Calculated properties

ordered HfAs0.75P0.25 (space group P-3m1) by r²SCAN => per-atom electron population of the occupied P(3p) states 3.7, barycentre of the filled part of the P 3p band referenced to the Fermi energy -4.65 eV
InNOZn (space group Pmc2_1) by r²SCAN => per-atom electron population of the occupied O(2p) states 5.1, VBM-referenced center of mass of the occupied O 2p partial DOS -3.37 eV, per-atom electron population of the occupied N(2p) states 4.5, VBM-referenced center of mass of the occupied N 2p partial DOS -2.03 eV
Ag6CrF12 (space group R-3) by r²SCAN => per-atom electron population of the occupied Ag(4d) states 9.6, barycentre of the filled part of the Ag 4d band referenced to the Fermi energy -1.89 eV, per-atom electron population of the occupied Cr(3d) states 3.8, barycentre of the filled part of the Cr 3d band referenced to the Fermi energy -2.67 eV, per-atom electron population of the occupied F(2p) states 5.6, barycentre of the filled part of the F 2p band referenced to the Fermi energy -4.31 eV
GaNiPdSc (space group F-43m) by r²SCAN => per-atom electron population of the occupied Ga(4s) states 1.2, barycentre of the filled part of the Ga 4s band referenced to the Fermi energy -7.11 eV, per-atom electron population of the occupied Ga(4p) states 2.6, barycentre of the filled part of the Ga 4p band referenced to the Fermi energy -3.17 eV
Li7Sn3 (space group P2_1/m) by r²SCAN => per-atom electron population of the occupied Sn(5s) states 1.5, barycentre of the filled part of the Sn 5s band referenced to the Fermi energy -7.32 eV, per-atom electron population of the occupied Sn(5p) states 3.7, barycentre of the filled part of the Sn 5p band referenced to the Fermi energy -2.09 eV
CoMnO6Ru (space group P4_2nm) by r2SCAN+U => per-atom electron population of the occupied Co(3d) states 7.1, barycentre of the filled part of the Co 3d band referenced to the Fermi energy -3.10 eV, per-atom electron population of the occupied Mn(3d) states 4.8, barycentre of the filled part of the Mn 3d band referenced to the Fermi energy -4.85 eV, per-atom electron population of the occupied Ru(4d) states 5.7, barycentre of the filled part of the Ru 4d band referenced to the Fermi energy -4.00 eV
Mn3Pd2Te8 (space group C2/m) by r2SCAN+rVV10 => per-atom electron population of the occupied Mn(3d) states 5.5, barycentre of the filled part of the Mn 3d band referenced to the Fermi energy -3.47 eV, per-atom electron population of the occupied Pd(4d) states 9.2, barycentre of the filled part of the Pd 4d band referenced to the Fermi energy -3.48 eV, per-atom electron population of the occupied Te(5s) states 1.9, barycentre of the filled part of the Te 5s band referenced to the Fermi energy -11.51 eV
Ag8Cl6Te (space group R-3) by r²SCAN => per-atom electron population of the occupied Cl(3p) states 5.6, VBM-referenced center of mass of the occupied Cl 3p partial DOS -3.51 eV
Nb2VMn5B2 (space group P4/mbm) by r²SCAN => per-atom electron population of the occupied B(2p) states 2.8, barycentre of the filled part of the B 2p band referenced to the Fermi energy -3.88 eV
Cr2F6In (space group C2) by r2SCAN+U => per-atom electron population of the occupied In(5s) states 1.9, VBM-referenced center of mass of the occupied In 5s partial DOS -2.31 eV, per-atom electron population of the occupied In(5p) states 0.4, VBM-referenced center of mass of the occupied In 5p partial DOS -5.82 eV, per-atom electron population of the occupied Cr(3d) states 4.1, VBM-referenced center of mass of the occupied Cr 3d partial DOS -2.95 eV
LaNb7O19 (space group P321) by r²SCAN => per-atom electron population of the occupied La(5d) states 1.0, VBM-referenced center of mass of the occupied La 5d partial DOS -3.08 eV, per-atom electron population of the occupied La(4f) states 0.2, VBM-referenced center of mass of the occupied La 4f partial DOS -2.01 eV, per-atom electron population of the occupied Nb(4d) states 2.4, VBM-referenced center of mass of the occupied Nb 4d partial DOS -3.93 eV
KPaSe4 (space group Cmme) by r2SCAN+rVV10 => per-atom electron population of the occupied K(3p) states 6.0, VBM-referenced center of mass of the occupied K 3p partial DOS -14.36 eV, per-atom electron population of the occupied Pa(6d) states 2.8, per-atom electron population of the occupied Pa(5f) states 1.6, VBM-referenced center of mass of the occupied Pa 5f partial DOS -1.77 eV, per-atom electron population of the occupied Se(4p) states 4.3
Ba3In2Sr3Zn (space group P-62m) by r²SCAN => per-atom electron population of the occupied Ba(5p) states 6.0, barycentre of the filled part of the Ba 5p band referenced to the Fermi energy -14.27 eV, per-atom electron population of the occupied Zn(3d) states 10, barycentre of the filled part of the Zn 3d band referenced to the Fermi energy -7.20 eV, per-atom electron population of the occupied In(5s) states 1.7, barycentre of the filled part of the In 5s band referenced to the Fermi energy -4.92 eV
C3Cr4Ga3Y2 (space group C2/c) by r²SCAN => per-atom electron population of the occupied Y(4d) states 2.1, per-atom electron population of the occupied Cr(3d) states 5.0, barycentre of the filled part of the Cr 3d band referenced to the Fermi energy -2.31 eV, per-atom electron population of the occupied Ga(4s) states 1.0, barycentre of the filled part of the Ga 4s band referenced to the Fermi energy -6.91 eV, per-atom electron population of the occupied Ga(4p) states 2.3
CCsNpO5 (space group P6_3/mmc) by r2SCAN+U => per-atom electron population of the occupied Cs(5p) states 5.9, VBM-referenced center of mass of the occupied Cs 5p partial DOS -7.26 eV, per-atom electron population of the occupied Np(6d) states 1.5, VBM-referenced center of mass of the occupied Np 6d partial DOS -4.32 eV, per-atom electron population of the occupied Np(5f) states 3.9, VBM-referenced center of mass of the occupied Np 5f partial DOS -1.25 eV
Dy2S4Sr (space group Pnma) by r²SCAN => per-atom electron population of the occupied Dy(5d) states 1.8, per-atom electron population of the occupied S(3p) states 4.9, VBM-referenced center of mass of the occupied S 3p partial DOS -1.82 eV
La6FeAs2 (space group P-62m) by r2SCAN+rVV10 => per-atom electron population of the occupied As(4s) states 1.5, barycentre of the filled part of the As 4s band referenced to the Fermi energy -10.76 eV, per-atom electron population of the occupied As(4p) states 3.7, barycentre of the filled part of the As 4p band referenced to the Fermi energy -2.93 eV
AlPtYZn2 (space group Imm2) by r²SCAN => per-atom electron population of the occupied Al(3p) states 2.8, barycentre of the filled part of the Al 3p band referenced to the Fermi energy -3.42 eV
NiPt2Ru (space group Pmmm) by r²SCAN => per-atom electron population of the occupied Ni(3d) states 8.8, barycentre of the filled part of the Ni 3d band referenced to the Fermi energy -1.87 eV, per-atom electron population of the occupied Ru(4d) states 7.2, barycentre of the filled part of the Ru 4d band referenced to the Fermi energy -3.11 eV, per-atom electron population of the occupied Pt(5d) states 8.9, barycentre of the filled part of the Pt 5d band referenced to the Fermi energy -4.09 eV
S4Sc8Sn (space group I4/m) by r²SCAN => per-atom electron population of the occupied Sc(3d) states 2.0, barycentre of the filled part of the Sc 3d band referenced to the Fermi energy -2.07 eV, per-atom electron population of the occupied Sn(5s) states 1.5, barycentre of the filled part of the Sn 5s band referenced to the Fermi energy -7.81 eV, per-atom electron population of the occupied Sn(5p) states 3.3, barycentre of the filled part of the Sn 5p band referenced to the Fermi energy -2.60 eV
Ba3SrZn2 (space group P4mm) by r2SCAN+rVV10 => per-atom electron population of the occupied Ba(5p) states 6.0, barycentre of the filled part of the Ba 5p band referenced to the Fermi energy -14.29 eV, per-atom electron population of the occupied Zn(3d) states 10, barycentre of the filled part of the Zn 3d band referenced to the Fermi energy -7.12 eV
La6OsI10 (space group P-1) by r2SCAN+rVV10 => per-atom electron population of the occupied La(5d) states 2.0, VBM-referenced center of mass of the occupied La 5d partial DOS -2.92 eV, per-atom electron population of the occupied La(4f) states 0.2, VBM-referenced center of mass of the occupied La 4f partial DOS -2.55 eV, per-atom electron population of the occupied Os(5d) states 6.8, VBM-referenced center of mass of the occupied Os 5d partial DOS -2.16 eV
GaMg2 (space group Cmcm) by r²SCAN => per-atom electron population of the occupied Ga(4s) states 1.7, barycentre of the filled part of the Ga 4s band referenced to the Fermi energy -6.14 eV, per-atom electron population of the occupied Ga(4p) states 3.3, barycentre of the filled part of the Ga 4p band referenced to the Fermi energy -2.76 eV
Ni2CoGe (space group P4/mmm) by r²SCAN => per-atom electron population of the occupied Ge(4p) states 3.1, barycentre of the filled part of the Ge 4p band referenced to the Fermi energy -4.97 eV
C18H10Cl6N4 (space group C2/c) by r2SCAN+rVV10 => per-atom electron population of the occupied Cl(3p) states 5.1, VBM-referenced center of mass of the occupied Cl 3p partial DOS -3.45 eV
CuGaMnPd (space group F-43m) by r²SCAN => per-atom electron population of the occupied Ga(4s) states 1.3, barycentre of the filled part of the Ga 4s band referenced to the Fermi energy -7.28 eV, per-atom electron population of the occupied Ga(4p) states 2.8, barycentre of the filled part of the Ga 4p band referenced to the Fermi energy -3.60 eV
YAg8 (space group I4/mmm) by r²SCAN => per-atom electron population of the occupied Y(4d) states 2.1, barycentre of the filled part of the Y 4d band referenced to the Fermi energy -2.86 eV, per-atom electron population of the occupied Ag(4d) states 9.8, barycentre of the filled part of the Ag 4d band referenced to the Fermi energy -5.00 eV
FrH2N (space group P2_1/m) by r²SCAN => per-atom electron population of the occupied N(2p) states 4.5, VBM-referenced center of mass of the occupied N 2p partial DOS -2.46 eV, per-atom electron population of the occupied H(1s) states 0.4, VBM-referenced center of mass of the occupied H 1s partial DOS -5.71 eV
AlMgO5P (space group P2_1/c) by r²SCAN => per-atom electron population of the occupied Al(3p) states 0.7, VBM-referenced center of mass of the occupied Al 3p partial DOS -3.74 eV, per-atom electron population of the occupied P(3p) states 1.0, VBM-referenced center of mass of the occupied P 3p partial DOS -5.19 eV, per-atom electron population of the occupied O(2p) states 5.2, VBM-referenced center of mass of the occupied O 2p partial DOS -2.59 eV
ordered BaTe0.5S0.5 (space group R-3m) by r2SCAN+rVV10 => per-atom electron population of the occupied Ba(5p) states 6.0, VBM-referenced center of mass of the occupied Ba 5p partial DOS -12.39 eV, per-atom electron population of the occupied Te(5s) states 1.8, VBM-referenced center of mass of the occupied Te 5s partial DOS -9.16 eV, per-atom electron population of the occupied Te(5p) states 5.4, VBM-referenced center of mass of the occupied Te 5p partial DOS -0.85 eV
FeGa3La (space group Pm-3m) by r²SCAN => per-atom electron population of the occupied La(5d) states 2.3, barycentre of the filled part of the La 5d band referenced to the Fermi energy -2.53 eV, per-atom electron population of the occupied La(4f) states 0.2, barycentre of the filled part of the La 4f band referenced to the Fermi energy -1.50 eV, per-atom electron population of the occupied Fe(3d) states 7.0, barycentre of the filled part of the Fe 3d band referenced to the Fermi energy -2.38 eV
As4La2PdRh3 (space group P-4m2) by r²SCAN => per-atom electron population of the occupied La(5d) states 2.2, barycentre of the filled part of the La 5d band referenced to the Fermi energy -2.72 eV, per-atom electron population of the occupied La(4f) states 0.2, barycentre of the filled part of the La 4f band referenced to the Fermi energy -1.93 eV, per-atom electron population of the occupied Rh(4d) states 8.3, barycentre of the filled part of the Rh 4d band referenced to the Fermi energy -2.83 eV